Computed values

Q: What does rev-vdW-DF2 give for an ultrathin sheet of Pt3Sn2SeS9 (space group Cm) (1 layer)?
A: The computed E_g is 0.9 eV.

Q: What does PBEsol give for a neutral Mo-on-Cu antisite in Cu6MoO8 (space group Pm-3) (30-atom cell, from the pure elements) (remark: doubtful)?
A: The formation enthalpy is -0.8 eV.

Task: estimate the PBEsol result for CrFe2Al(110) surface (space group P4/mmm) (5.9 Å film) (remark: doubtful).
Answer: surface energy per unit area 2.7 J m⁻²

Task: estimate the MACE-MPA-0 (machine-learned potential) result for LaFeCoB2 (space group I-4m2) (remark: without LO-TO splitting).
Answer: maximum zone-center phonon frequency (no LO-TO splitting) 556 cm^-1

Task: estimate the PET-OMAD-S+D3(BJ) (machine-learned potential) result for the (11-20) surface of ZnAlAsS (space group R3m) (9.8 Å film).
Answer: surface energy per unit area 0.9 J m⁻²

Task: estimate the PBEsol result for the (10-11) surface of IrRh2In4 (space group R-3m) (3.8 Å film).
Answer: WF 3.8 eV

Task: estimate the SevenNet-l3i5 (machine-learned potential) result for Sb substituting for Te (5-fold site) in a sheet of SnGeTe2 (1 in 18).
Answer: energy of substitution 0.6 eV

Q: What does vdW-DF-cx give for the neutral molybdenum self-interstitial (Mo_i) in WTiMo2S8 (space group Pmm2) (24-atom cell) (remark: doubtful: the cells may differ in a second way, such as a distortion that only some of them made, so their differences needn't come from the stated change)?
A: The near-Fermi-level density of states (DOS, window half-width ≈ 0.4 eV) is 0.332 states/eV per atom.

Q: What does PBEsol give for a substitutional calcium impurity at the rubidium site (CaRb) in Rb2PdAgF6 (space group I4/mmm) (1 in 6)?
A: The near-Fermi-level density of states (DOS, window half-width ≈ 0.4 eV) is 0.315 states/eV per atom.

Q: What does r2SCAN give for the (110) surface of La2H5 (space group I41/amd) (3.9 Å film)?
A: The WF is 1.9 eV.

Task: estimate the HSE06+D3 result for an ultrathin sheet of Ge2PtS2Te2 (space group C2/m) (1 layer).
Answer: cleaving energy 0.3 J m⁻²

Q: What does PBEsol give for ZrTiN(100) surface (space group Pmn21) (7.9 Å film)?
A: The surface energy per unit area is 2.5 J m⁻².

Task: estimate the MS1 result for the (11-20) surface of MgPb2S3 (space group P-3m1) (12.0 Å film) (remark: doubtful: the cells may differ in a second way, such as a distortion that only some of them made, so their differences needn't come from the stated change).
Answer: computed E_g 1.9 eV

Q: What does MACE-MPA-0 (machine-learned potential) give for Au3Ag2Zn2(001) surface (space group C2/m) (12.6 Å film)?
A: The surface energy per unit area is 0.9 J m⁻².

Q: What does HSE06 give for neutral xenon at an interstitial site (Xe_i) in YPd6Sb4 (space group P-6m2) (33-atom cell, from the pure elements) (remark: doubtful: it includes the strain energy of another functional's geometry)?
A: The formation enthalpy is 5.9 eV.

Q: What does PET-OMat-S (machine-learned potential) give for a neutral Cd-on-Te antisite (site 1 of 2) in Cd6SSe2Te3 (space group P-4m2) (24-atom cell, from the pure elements)?
A: The formation enthalpy is 2.6 eV.

Q: What does OFR2 give for a substitutional rhodium impurity at the scandium site (RhSc) (8-fold site) in Sc5Si3 (space group P63/mcm) (1 in 20) (remark: doubtful: it includes the strain energy of another functional's geometry)?
A: The energy of substitution is 0.2 eV.

Task: estimate the r2SCAN result for a neutral sulfur vacancy defect (VS) (5-fold site) in RbLiCdS2 (space group C2/m) (30-atom cell).
Answer: mean outward displacement of first-shell atoms from the defect site -0.086 angstrom and maximum change in position of a host atom 0.530 angstrom

Q: What does r2SCAN give for MnPdTe2 (space group R3m)?
A: The near-Fermi-level density of states (DOS, window half-width ≈ 0.4 eV) is 0.484 states/eV per atom, the spin polarisation near the Fermi level is 25.87 % and the largest atomic spin magnetic moment is 4.105 Bohr magnetons.

Q: What does optPBE-vdW give for a substitutional copper impurity at the nickel site (CuNi) (site 4 of 4) in TiMoNi4Si9 (space group Cm) (1 in 12)?
A: The near-Fermi-level density of states (DOS, window half-width ≈ 0.4 eV) is 0.441 states/eV per atom.

Q: What does r2SCAN give for YTa2Ni9 (space group R-3m)?
A: The cell length a is 4.772 angstrom and the c lattice constant is 23.32 angstrom.

Q: What does r2SCAN give for a (100) surface slab of TaWO4 (about 8 Å thick ({001} on the underlying tetragonal axes), with Mo for the outermost Ta)?
A: The WF is 3.4 eV.

Q: What does r2SCAN give for RbNbCl6(11-20) surface (space group R-3m) (9.6 Å film)?
A: The ionization potential is 7.7 eV.

Task: estimate the PBEsol+DMFT result for ilmenite-type ZnTiO3 (space group R-3).
Answer: largest paramagnetic-state d-shell local moment at long times 0.000 Bohr magnetons and largest equal-time local magnetic moment of any d shell 1.171 Bohr magnetons

Q: What does PET-MAD-S 1.6 (machine-learned potential) give for BaPd2Al5 (space group Immm)?
A: The formation energy from the elements is -0.6 eV per atom.

Q: What does r2SCAN give for a substitutional tin impurity at the phosphorus site (SnP) (site 4 of 5) in In4Al2P5Sb (space group P1) (1 in 10)?
A: The cell length a is 4.182 angstrom, the cell parameter along the b axis is 7.197 angstrom, the c lattice constant is 11.15 angstrom, the mean dopant-site bond length (CN = 4) is 2.712 angstrom and the ΔV_atom/V_atom is 2.792 %.

Q: What does MACE-MPA-0 (machine-learned potential) give for ordered Sr0.5Ca0.5UO4 (space group P2/m)?
A: The cell volume per atom is 14 Å^3/atom.

Q: What does r2SCAN+rVV10 give for Ta2Nb2CN (space group P3m1)?
A: The formation energy from the elements is -0.8 eV per atom.

Q: What does HSE06 give for Fe2SnBiO6 (space group R3) (remark: not the ground state)?
A: The near-Fermi-level density of states (DOS, window half-width ≈ 0.4 eV) is 0.002 states/eV per atom and the largest atomic spin magnetic moment is 4.122 Bohr magnetons.

Task: estimate the HSE12 result for Ta9Nb2(001) surface (space group C2/m) (10.9 Å film).
Answer: WF 3.7 eV

Task: estimate the TASK result for Cl substituting for F in RaMoF6 (space group R-3m) (1 in 18).
Answer: net μ_spin per cell 6 Bohr magnetons and largest atomic spin magnetic moment 1.819 Bohr magnetons

Q: What does BEEF-vdW give for a substitutional gallium impurity at the silicon site (GaSi) (site 1 of 3) in ZrTi2Pt3Si3 (space group P3m1) (1 in 12)?
A: The energy of substitution is 0.7 eV.